* Hf(OEt)4 adsorbed on amorphous SiO2 with 4.1 F per nm², coverage 0.69 per nm², intact: r2SCAN+rVV10 (remark: not checked against measurements; one small patch, and a learned potential made the glass; counts from the monomer, though the vapour can be largely dimers; the surface is metastable, as it has a lower form) adsorption energy (negative if bound) -1.46 eV